{"formula": "clean Si(001)-2×1, strained by +3.0% in its plane", "case": "neutral Sn atom on Si's site, 2.51 nm² cell", "xc": "RPBE//r²SCAN+rVV10", "remark": "r2SCAN+rVV10 missed its lab check", "energy of the atom in the sixth layer relative to the ninth layer [eV]": -0.04}
{"formula": "(2×1) phase of H-capped Si(001)", "case": "neutral Ga atom on Si's site, slab area 2.36 nm² per cell", "xc": "RPBE//r²SCAN+rVV10", "remark": "r2SCAN+rVV10 missed its lab check; a state is metallic, and so sensitive to the k-mesh", "sixth-layer segregation energy relative to the ninth layer, negative if favourable [eV]": -0.01, "segregation energy from the ninth atomic layer to the top atomic layer, with that site's H gone to the gas as ½ H2 (negative if favourable) [eV]": -0.37}
{"formula": "2×1-reconstructed, hydrogen-passivated silicon (001) surface under −1.5% epitaxial strain", "case": "neutral In atom on Si's site, slab area 2.29 nm² per cell", "xc": "r²SCAN+rVV10", "remark": "this method missed its lab check", "sixth-layer segregation energy relative to the ninth layer, negative if favourable [eV]": -0.03, "segregation energy from the ninth atomic layer to the top atomic layer, with that site's H gone to the gas as ½ H2 (negative if favourable) [eV]": -0.61}